Calculated properties

We ran r2SCAN on Sc2RhPd [P4/mmm] and found that its unscreened plasma energy of free electrons is 5.58 eV, its least unscreened plasma energy over polarisations is 4.99 eV, its lowest plasmon is 10.99 eV, its plasmonic quality −ε1/ε2 at 633 nm is 0.34, its sunlight absorbed by an opaque piece is 40 % and its daylight through a 10 nm film is 46 %. When Yb3Ag2 [P4/mbm] is calculated with r2SCAN, the unscreened plasma energy of free electrons is 2.60 eV, the least unscreened plasma energy over polarisations is 2.47 eV, the lowest plasmon is 8.47 eV, the plasmonic quality −ε1/ε2 at 633 nm is 0.83, the sunlight absorbed by an opaque piece is 30 % and the daylight through a 10 nm film is 33 %.